DFT results

CO2 on Ir(211) with 9.1 preadsorbed O atoms per nm² (1.09 nm² cell) was studied in r2SCAN+rVV10//rev-vdW-DF2 (remark: the same calculation in rev-vdW-DF2 missed its lab check on clean surfaces; the layer has a lower arrangement that the search missed; the search may have missed a lower arrangement of the layer; it binds differently on the clean surface), where its ΔE_ads relative to the clean surface (positive = weaker adsorption) equals 0.39 eV.
the reaction Al(dmap)(CH3)2* → Al(dmap)(CH3)* + CH3* on Al/Cu-terminated θ-CuAl2(101) (dmap: 1-dimethylamino-2-propoxide) was studied in rev-vdW-DF2 (remark: the surface itself rearranges), where its transition-state Al–C bond length for the bond being broken equals 2.12 Å, its imaginary frequency of the transition state (magnitude, rigid slab) equals 46 cm-1, its Q_ads^TS (Bader, net) equals -0.34 e and its ZPE correction to the forward barrier equals -0.02 eV.